First-principles data

C12H14N2O2Se4 (P21/c) (on the lattice of C12H14N2O2S4) was studied in HSE06+D3, where its calculated band gap equals 1.71 eV.
Within HSE06, tetragonal chromium copper zinc nitride (CrCu2ZnN) (P4/mmm, #123) (-4.5% (001) biaxial strain) is found to have a calculated band gap of 0.00 eV.
Within PBEsol, monoclinic SrLaAgZn intermetallic (Pm, #6) (75% unlike-species pairs, Pm ordering) is found to have a volume of 28.1 Å³ per atom.
Ga4Al2PSb5 (P3m1) was studied in HSEsol, where its calculated smallest direct gap equals 0.403 eV.
Within vdW-DF2, tetragonal Br2GeI2Rb2 (I4/mmm, #139) is found to have a calculated smallest direct gap of 1.425 eV.
trigonal C5Si6Sn (P3m1, #156) was studied in r2SCAN+rVV10, where its density of states within about 0.4 eV of the Fermi level equals 0.221 states/eV per atom.
Pb5BeS3Se3 (P3m1) was studied in r2SCAN, where its hole mass (harmonic mean over directions) equals 1.059 m_e.
Within PBEsol, hexagonal HgTe (mercuric telluride) (P6_3/mmc, #194) (at a pressure of 1 GPa) (remark: doubtful: the k-mesh, or the interpolation on it, may be too coarse) is found to have a lattice constant a of 4.839 Å, a lattice constant c of 6.447 Å, a mean distance to the nearest neighbour of 2.794 Å, a shortest distance from Te to its first shell of neighbours of 2.794 Å and a longest distance from Te to its first shell of neighbours of 2.794 Å.
orthorhombic gallium aluminum nitride (Ga2AlN3) (C222, #21) was studied in HSE06, where its energy of formation equals -0.91 eV per atom.
tetragonal ordered TlLiSe0.5Te0.5 (P4mm, #99) (fixed K2Li2SeTe cell) was studied in MN12-SX, where its calculated band gap equals 1.39 eV.
monoclinic lithium scandium osmium oxide (LiSc2OsO6) (P2_1/c, #14) (+1% (001) biaxial strain) was studied in PBEsol, where its volume equals 10.4 Å³ per atom.
trigonal rubidium chromium vanadium chloride (RbCrVCl6) (P-31m, #162) was studied in PBEsol, where its calculated band gap equals 0.00 eV.